Task: estimate the optB88-vdW result for a neutral Cu-on-Ca antisite (next to 6 Au and 2 Cu) in Ca6Au5Cu in C2/m (36-atom cell).
Answer: density of states within about 0.4 eV of the Fermi energy 0.596 states/eV per atom

Task: estimate the BEEF-vdW result for Au substituting for Cu in Cu3Zn in Pm-3m (1 in 24).
Answer: density of states within about 0.4 eV of the Fermi energy 0.280 states/eV per atom

Task: estimate the r²SCAN+SOC result for Ir1 Mg3 Y4 in P4/mmm.
Answer: density of states within about 0.4 eV of the Fermi energy 0.761 states/eV per atom

Q: What does DFT (PBEsol) give for Al1 Sc2 Y1 in P4/mmm?
A: The density of states within about 0.4 eV of the Fermi energy is 1.183 states/eV per atom.

Task: estimate the DFT (LDA) result for a neutral Se vacancy in CuIn2S2Se2 in C2 (35-atom cell).
Answer: density of states within about 0.4 eV of the Fermi energy 0.536 states/eV per atom

Task: estimate the DFT (r2SCAN) result for CaLaPdCu in F-43m.
Answer: density of states within about 0.4 eV of the Fermi energy 0.615 states/eV per atom

Task: estimate the HISS result for neutral manganese on the zirconium site (13-fold site) in Au1 Mn2 Zr3 in P4/mmm (simulation box of 24 atoms).
Answer: density of states within about 0.4 eV of the Fermi energy 0.570 states/eV per atom, spin polarization ratio near the Fermi energy -14.44 %, total spin magnetic moment of the cell 26.54 μ_B and maximum site-projected spin moment 4.377 μ_B

Q: What does DFT (PBEsol) give for Ni substituting for Ir in TaIrCo6 in P4/mmm (1 in 4)?
A: The density of states within about 0.4 eV of the Fermi energy is 1.335 states/eV per atom, the spin polarization ratio near the Fermi energy is -12.88 %, the total spin magnetic moment of the cell is 21.89 μ_B and the maximum site-projected spin moment is 1.144 μ_B.

Task: estimate the r²SCAN+rVV10 result for a nickel substitutional on palladium (site 1 of 2) in Al1 Pd4 in P2_13 (Ni doping level: 6.25%).
Answer: density of states within about 0.4 eV of the Fermi energy 0.666 states/eV per atom

Task: estimate the AM05 result for K4 P2 Pt1 in R-3m (remark: doubtful: a missing or small moment may come from starting with too little spin, or none).
Answer: density of states within about 0.4 eV of the Fermi energy 0.658 states/eV per atom

Task: estimate the WC result for a tin substitutional on antimony (next to 1 Au, 2 Pt and 1 Sb) in Au1 Pt3 Sb8 in R-3 (substitution level 1/16).
Answer: density of states within about 0.4 eV of the Fermi energy 0.279 states/eV per atom

Task: estimate the DFT (PBEsol) result for a nitrogen substitutional on carbon (site 2 of 7) in C7 Si6 Ta1 in R3m (N doping level: 14.3%).
Answer: density of states within about 0.4 eV of the Fermi energy 0.171 states/eV per atom

Task: estimate the DFT (PBEsol) result for an oxygen substitutional on nitrogen in C3 N1 Ti3 V1 in R3m (substitution level 1/4).
Answer: density of states within about 0.4 eV of the Fermi energy 0.363 states/eV per atom

Q: What does HISS give for neutral calcium on the yttrium site in Ca1 N1 Sn1 Y2 in P4/mmm (simulation box of 30 atoms)?
A: The density of states within about 0.4 eV of the Fermi energy is 0.304 states/eV per atom.

Q: What does DFT (r2SCAN) give for a manganese substitutional on ruthenium in Cr1 Ru1 Ta6 in I4/mmm (substitution level 1/4)?
A: The density of states within about 0.4 eV of the Fermi energy is 0.761 states/eV per atom.

Task: estimate the DFT (r2SCAN) result for a neutral gallium vacancy in Ga1 N1 Zr2 in P6_3/mmc (simulation box of 32 atoms).
Answer: density of states within about 0.4 eV of the Fermi energy 0.404 states/eV per atom